Computed values

At the r²SCAN+rVV10//rev-vdW-DF2 level, dissociation of adsorbed MoCl4 into MoCl3* and Cl* on Si-terminated MoSi2(112) (tetragonal phase) bearing 6.5 CH3 per nm² (lateral cell area: 1.24 nm²) (remark: the same calculation in rev-vdW-DF2 missed its lab check on clean surfaces' barriers; the layer has a lower arrangement that the search missed; the surface itself rearranges; the layer rearranges into a higher form than its reference, and a lower one may exist; may include a further rebuilding of the surface) shows a transition-state energy relative to the gas-phase reactant of -0.19 eV and a change in transition-state energy from the clean surface, with both energies relative to the gas of 2.50 eV. According to RPBE//rev-vdW-DF2, *CH3CH2OH → *CH3CH2O + *H on CH2CHCH2*-precovered Ir(111), 2.9 CH2CHCH2* nm⁻² (lateral cell area: 1.03 nm²) (remark: any barrier to entering the layer is left out) has a transition-state energy relative to the gas-phase reactant of 1.54 eV. At the r²SCAN+rVV10//rev-vdW-DF2 level, the reaction Al(CH3CH(CH2)CH3)2(Cp)* → Al(CH3CH(CH2)CH3)2* + (Cp)* on Al/Cu-terminated η2-CuAl(001) (axes b < c < a) (remark: the same calculation in rev-vdW-DF2 missed its lab check) shows a transition-state energy relative to the gas-phase reactant of -1.51 eV. According to rev-vdW-DF2, the reaction HCOOH* → COOH* + H* on Ru(10-15) precovered with 1.8 PhEt per nm² (1.69 nm² cell, PhEt: ethylbenzene) (remark: this method missed its lab check on clean surfaces' barriers; any barrier to entering the layer is left out; the saddle is mainly another motion than the bond's breaking) has a transition-state energy relative to the gas-phase reactant of -1.10 eV. At the RPBE//rev-vdW-DF2 level, the reaction Ni(acac)2* → Ni(CH3C(O)CHC(CH2)O)(acac)* + H* on Ni/Si-terminated NiSi(111) precovered with 3.9 CH3 per nm² (1.54 nm² cell, acac: acetylacetonate) (remark: any barrier to entering the layer is left out) shows a transition-state energy relative to the gas-phase reactant of 2.68 eV. According to RPBE//rev-vdW-DF2, the reaction I2* → 2 I* on Si-terminated MnP-type RhSi(011) (axes b < a < c) precovered with 17.7 F per nm² (lateral cell area: 1.58 nm²) (remark: the surface itself rearranges; the layer rearranges into a lower form than its reference; may include a further rebuilding of the surface; only an estimate, as no saddle converged) has a transition-state energy relative to the gas-phase reactant of 5.26 eV. At the rev-vdW-DF2 level, Al(C2H5)3* → Al(C2H5)2* + C2H5* on C2H5-precovered, Al-terminated θ-CuAl2(001) (6.2 C2H5/nm²) (lateral cell area: 1.46 nm²) (remark: this method missed its lab check on clean surfaces' barriers; the layer has a lower arrangement that the search missed; the surface itself rearranges; the layer rearranges into a higher form than its reference, and a lower one may exist) shows a transition-state energy relative to the gas-phase reactant of 1.63 eV. At the r²SCAN+rVV10//rev-vdW-DF2 level, the reaction Ru(dmbd)(CO)3* → Ru(dmbd)(CO)2* + CO* on Al-terminated RuAl(100) precovered with 1.9 CH3CH(CH2)CH3 per nm² (1.61 nm² cell, dmbd: 2,3-dimethylbutadiene) (remark: the same calculation in rev-vdW-DF2 missed its lab check on clean surfaces' barriers; the saddle has no imaginary mode on a rigid slab; any barrier to entering the layer is left out) shows a transition-state energy relative to the gas-phase reactant of -0.80 eV. According to RPBE//rev-vdW-DF2, the TiI3–I bond-breaking step TiI4* → TiI3* + I* on Al-terminated Al3Ti(110) with 3.6 CH3CH(CH2)CH3 nm⁻² preadsorbed (lateral cell area: 1.4 nm²) (remark: any barrier to entering the layer is left out) has a transition-state energy relative to the gas-phase reactant of 1.66 eV. At the r²SCAN+rVV10//rev-vdW-DF2 level, the dissociation of WO2Cl2* into WOCl2* and O* on the Si-terminated (112) surface of tetragonal WSi2 precovered with 12.1 O atoms/nm² (lateral cell area: 1.24 nm²) (remark: the same calculation in rev-vdW-DF2 missed its lab check on clean surfaces' barriers; the barrier may be far too high, as the path may not begin at the reactant's lowest pose; the surface itself rearranges; the layer rearranges into a higher form than its reference, and a lower one may exist; may include a further rebuilding of the surface; only an estimate, as no saddle converged) shows a transition-state energy relative to the gas-phase reactant of -1.68 eV and a change in transition-state energy from the clean surface, with both energies relative to the gas of 0.48 eV. According to r²SCAN+rVV10//rev-vdW-DF2, the reaction Mo((CH3)3CN)2(N(CH3)2)2* → Mo(CH3C(CH2)(CH3)N)((CH3)3CN)(N(CH3)2)2* + H* on Mo(110) precovered with 4.6 CO per nm² (1.75 nm² cell) (remark: the same calculation in rev-vdW-DF2 missed its lab check on clean surfaces' barriers; any barrier to entering the layer is left out) has a transition-state energy relative to the gas-phase reactant of -4.39 eV. According to rev-vdW-DF2, the SiH2Cl–H bond-breaking step SiH3Cl* → SiH2Cl* + H* on Si-terminated CoSi2(111) with 6.3 CH2CHCH2 nm⁻² preadsorbed (lateral cell area: 1.12 nm²) (remark: this method missed its lab check on clean surfaces' barriers; the barrier may be too high, as the path starts above the reactants' lowest state; the surface itself rearranges; the layer rearranges into a higher form than its reference, and a lower one may exist; the search may have missed a lower arrangement of the layer; a lower path may have been missed; DFT didn't follow the whole path) has a transition-state energy relative to the gas-phase reactant of 1.77 eV. According to optB88-vdW//rev-vdW-DF2, the reaction AlI3* → AlI2* + I* on Al-terminated γ-TiAl(110) precovered with 17.5 F per nm² (lateral cell area: 1.37 nm²) (remark: the same calculation in rev-vdW-DF2 missed its lab check on clean surfaces' barriers; the layer has a lower arrangement that the search missed; the surface itself rearranges; the layer rearranges into a lower form than its reference; the search may have missed a lower arrangement of the layer; may include a further rebuilding of the surface; the path may rise further; any barrier to entering the layer is left out; only an estimate, as no saddle converged) has a transition-state energy relative to the gas-phase reactant of -0.96 eV. At the rev-vdW-DF2 level, chlorine transfer to the surface (SiH3Cl* → SiH3* + Cl*) on Si-terminated C54-TiSi2(111) with an initial F adatom density of 15.4 nm⁻² (lateral cell area: 1.36 nm²) (remark: this method missed its lab check on clean surfaces' barriers; the layer has a lower arrangement that the search missed; the barrier may be too high, as the path starts above the reactants' lowest state; the surface itself rearranges; counts from the reactant's rearranged layer; the top may be too high, as its layer is in a higher form than the reactant's; may include a further rebuilding of the surface) shows a transition-state energy relative to the gas-phase reactant of 1.63 eV. At the optB88-vdW//rev-vdW-DF2 level, HCOOH* → HCOO* + H* on Rh(211) precovered with 1.7 hfac nm⁻² (1.78 nm² cell, hfac: hexafluoroacetylacetonate) (remark: the same calculation in rev-vdW-DF2 missed its lab check on clean surfaces' barriers; the layer has a lower arrangement that the search missed; the search may have missed a lower arrangement of the layer; any barrier to entering the layer is left out) shows a transition-state energy relative to the gas-phase reactant of -0.62 eV. At the optB88-vdW//rev-vdW-DF2 level, AlI3(ad) → AlI2(ad) + I(ad) on Al/Sc-terminated Al3Sc(111) precovered with 16.4 × 10¹⁴ Al atoms/cm² (lateral cell area: 1.16 nm²) (remark: the same calculation in rev-vdW-DF2 missed its lab check on clean surfaces' barriers; the surface itself rearranges; counts from the reactant's rearranged layer; the top lies below the separated reactants or products) shows a transition-state energy relative to the gas-phase reactant of -2.39 eV and a change in transition-state energy from the clean surface, with both energies relative to the gas of -0.04 eV.